Task: estimate the PBEsol result for InAl2As3 in C222, No. 21 (-1.6% strain applied along the [010] axis).
Answer: longest Al–X distance (X = first-shell neighbor) 2.480 angstrom and mean transverse strain ε_trans 0.563 %

Q: What does PBEsol give for Cu2InAlO4 in C2/m, No. 12 (+0.5% strain applied along the [100] axis)?
A: The longest Al–X distance (X = first-shell neighbor) is 1.973 angstrom.

Q: What does PBE give for Ga3AlAs2Bi2 in Pm, No. 6 ((001)-plane biaxial strain: -2%)?
A: The longest Al–X distance (X = first-shell neighbor) is 2.790 angstrom and the strain along the (001) plane normal is 1.205 %.

Task: estimate the PBE result for CoNiAl2 in Cmcm (-1% biaxial strain in the (001) plane).
Answer: longest Al–X distance (X = first-shell neighbor) 2.893 angstrom and strain along the (001) plane normal 0.619 %

Task: estimate the PBEsol result for In2Ga2AlN5 in Imm2, No. 44 ((001)-plane biaxial strain: -1%).
Answer: longest Al–X distance (X = first-shell neighbor) 1.910 angstrom and strain along the (001) plane normal 1.155 %

Q: What does LDA give for RhCu3Al8 in C2, No. 5 ((001)-plane biaxial strain: -2.4%)?
A: The longest Al–X distance (X = first-shell neighbor) is 3.379 angstrom and the strain along the (001) plane normal is 3.368 %.

Task: estimate the r2SCAN result for Nb3Mo3Al2 in Pmm2, No. 25 (+1.6% strain applied along the [100] axis).
Answer: longest Al–X distance (X = first-shell neighbor) 2.870 angstrom and mean transverse strain ε_trans -0.375 %

Task: estimate the PBEsol result for GaAlAs2 in Cm, No. 8 (-1.6% strain applied along the [100] axis).
Answer: longest Al–X distance (X = first-shell neighbor) 2.457 angstrom and mean transverse strain ε_trans 0.359 %

Task: estimate the PBE result for Ga2Al2SiO8 in C2/m, No. 12 ((001)-plane biaxial strain: -0.8%).
Answer: longest Al–X distance (X = first-shell neighbor) 2.006 angstrom and strain along the (001) plane normal 0.489 %

Task: estimate the PBE result for ScGa2AlN4 in Pm, No. 6 (-2% strain applied along the [010] axis).
Answer: longest Al–X distance (X = first-shell neighbor) 1.940 angstrom and mean transverse strain ε_trans 0.516 %

Q: What does PBEsol give for Ga2AlBP4 in Pm, No. 6 ((001)-plane biaxial strain: -4.5%)?
A: The longest Al–X distance (X = first-shell neighbor) is 2.307 angstrom and the strain along the (001) plane normal is 2.824 %.

Task: estimate the PBE result for Ce2Al2GeSi in Imm2, No. 44 (+1% strain applied along the [001] axis).
Answer: longest Al–X distance (X = first-shell neighbor) 2.482 angstrom and mean transverse strain ε_trans -0.319 %

Q: What does PBEsol give for In3Al2P3As2 in Cm (-0.75% biaxial strain in the (001) plane)?
A: The longest Al–X distance (X = first-shell neighbor) is 2.449 angstrom and the strain along the (001) plane normal is 0.678 %.

Task: estimate the PBE result for AlSb in Pmmn, No. 59.
Answer: longest Al–X distance (X = first-shell neighbor) 2.916 angstrom

Task: estimate the PBEsol result for Ni2AlAs in Pmc2_1, No. 26 ((100)-plane biaxial strain: +1%).
Answer: longest Al–X distance (X = first-shell neighbor) 2.513 angstrom and strain along the (100) plane normal -1.143 %

Task: estimate the PBEsol result for ScAlO3 perovskite in Pnma.
Answer: longest Al–X distance (X = first-shell neighbor) 1.915 angstrom

Task: estimate the r2SCAN result for In2AlAsSb2 in Imm2, No. 44 (under 1.5 GPa pressure).
Answer: longest Al–X distance (X = first-shell neighbor) 2.642 angstrom and volumetric change -2.704 %

Q: What does PBEsol give for CsAlSiO4 in Pna21?
A: The longest Al–X distance (X = first-shell neighbor) is 1.770 angstrom.

Q: What does PBE give for GaAlSe3 in C2/m, No. 12 ((001)-plane biaxial strain: +2%)?
A: The longest Al–X distance (X = first-shell neighbor) is 2.698 angstrom and the strain along the (001) plane normal is -0.915 %.

Q: What does PBE give for ZrGa2-type TiAl2 (+1% strain applied along the [010] axis)?
A: The longest Al–X distance (X = first-shell neighbor) is 2.916 angstrom and the mean transverse strain ε_trans is -0.220 %.

Q: What does r2SCAN give for Y2AlSi2 in Immm (+1.5% uniaxial strain along [010])?
A: The longest Al–X distance (X = first-shell neighbor) is 2.635 angstrom and the mean transverse strain ε_trans is -0.405 %.

Task: estimate the PBEsol result for TiTaAl2 in Pmmm (at 6 GPa).
Answer: longest Al–X distance (X = first-shell neighbor) 2.813 angstrom and volumetric change -3.778 %

Q: What does PBEsol give for In4GaAlSb6 in Cm, No. 8 (+1% strain applied along the [100] axis)?
A: The longest Al–X distance (X = first-shell neighbor) is 2.720 angstrom and the mean transverse strain ε_trans is -0.331 %.

Task: estimate the PBE result for η2-AlCu ((100)-plane biaxial strain: +1.2%).
Answer: longest Al–X distance (X = first-shell neighbor) 3.102 angstrom and strain along the (100) plane normal -0.786 %

Task: estimate the rev-vdW-DF2 result for AlB5N6 in Amm2, No. 38 (under 4 GPa pressure).
Answer: longest Al–X distance (X = first-shell neighbor) 1.718 angstrom and volumetric change -8.489 %

Task: estimate the PBE result for GaAl3 in C2/m, No. 12 ((001)-plane biaxial strain: -3%).
Answer: longest Al–X distance (X = first-shell neighbor) 2.964 angstrom and strain along the (001) plane normal 5.680 %

Task: estimate the PBE result for AlTaO4 in Pbcn, No. 60 ((100)-plane biaxial strain: -3%).
Answer: longest Al–X distance (X = first-shell neighbor) 1.907 angstrom and strain along the (100) plane normal 2.781 %

Task: estimate the PBEsol result for InAl3As4 in Amm2, No. 38 ((010)-plane biaxial strain: -1%).
Answer: longest Al–X distance (X = first-shell neighbor) 2.492 angstrom and strain along the (010) plane normal 0.693 %

Q: What does PBE give for InGaAlP3 in Imm2, No. 44 ((001)-plane biaxial strain: -2%)?
A: The longest Al–X distance (X = first-shell neighbor) is 2.385 angstrom and the strain along the (001) plane normal is 1.892 %.